{"compound": "4H-SiC", "system": "Cl_{C} defect, 4H polytype, charge +2, spin 1/2, on the hexagonal site of C, about Cs symmetry, nucleus: C with 4 Si at 1.88 to 1.89 Å, 4.38 Å from the atom with the most spin, mean of 3 alike", "method": "r²SCAN on HSE06 geometries", "remark": "in a test radical the isotropic part was over 25% off the all-electron value", "isotropic ¹³C hyperfine coupling constant [MHz]": 23.0, "¹³C anisotropic hyperfine parameter b (A∥ = a + 2b) [MHz]": 1.23}